First-principles data

Q: What does HSE give for the La_Hf–N_O center in baddeleyite-type hafnium dioxide (S = 1/2 center of charge -1 and roughly C1 symmetry, on the O site coordinated by 4 Hf at 2.20 Å on average) (remark: this charge is never the stable one)?
A: The spin population summed over all Hf atoms is -0.01 electrons, the spin population summed over all La atoms is 0.05 electrons, the spin population summed over all N atoms is 0.81 electrons and the spin population summed over all O atoms is 0.14 electrons.